DFT results

formula & space group & method & remark & net spin moment [Bohr magnetons per atom] \\
\hline
Ba3Fe3SbSi2O14 & P321 & r2SCAN & the magnetic order is undecided & 0.2 \\
Cs2HgI4 & P21/m & r2SCAN+rVV10 & - & 0.0 \\
Li1 S1 Sc1 Se1 & R3m, No. 160 & r2SCAN & - & 0.0 \\
O9 V3 Y1 & P21/m, No. 11 & HSE06 & - & 0.0 \\